DFT results

[rev-vdW-DF2] trigonal TaWMo2S8 (P3m1, trigonal): formation energy = -1.05 eV/atom
[DFT-HSE06] monoclinic Li2TiO3 (C2/c, monoclinic): calculated Eg = 4.00 eV
[DFT (LDA)] cubic CsAu (Pm-3m, cubic), -2.25% strain along the [111] axis, no transverse cell relaxation: conduction-band effective mass = 0.18 mₑ
[DFT-PBEsol] MoSeTe, sheet: electron affinity χ = 3.68 eV